Crystal; Space group; Theory; Remark; Maximum zone-center phonon frequency (no LO-TO splitting) [cm^-1]
Ag2ScGaSSe3; P1; DFT-PBEsol; without LO-TO splitting; 350
B2 zirconium cobalt; Pm-3m; HSEsol; "not the ground state; without LO-TO splitting"; 200